Calculated properties

compound	space group	system	functional	result
Au$_{5}$SrZn	I-4m2	(100) face, 3.6 Å film	r²SCAN	density of states within about 0.2 eV of the Fermi level 0.332 states/eV per atom
Pt4PdNi5	P4/mmm	-	r²SCAN	density of states within about 0.2 eV of the Fermi level 1.041 states/eV per atom; spin polarisation near the Fermi level -66.42 %; largest spin moment on one atom 0.953 μB